First-principles data

| formula | space group | case | functional | remark | result |
|---|---|---|---|---|---|
| HfZrO4 | Pc | silicon–hydrogen defect pair (Si_Hf–H_i), chemically ordered alloy, most stable configuration at every charge state | DD-r2SCAN | not checked against measurements | lowest of the three principal elastic dipole components, charge +1, Fermi level pinned to the VBM (positive = lattice dilation) -13.2 eV; intermediate principal component of the defect elastic dipole in charge state +1, Fermi energy at the valence-band maximum, positive for a defect that expands the host -4.3 eV; maximum principal elastic dipole, charge +1, EF − E_VBM = 0 (positive for expansion) 9.4 eV |
| monoclinic HfO2 | P21/c | rhodium atom occupying a hafnium lattice site (Rh_Hf), net magnetization 3 μB (q = +2), 2 μB (q = +1) | HISS | the same atoms are lower as another defect; the spin is unsure; the host itself traps this carrier about as well; this method missed its lab check | E(2+/+) - E_VBM 0.80 eV; E_CBM - E(2+/+) 5.78 eV |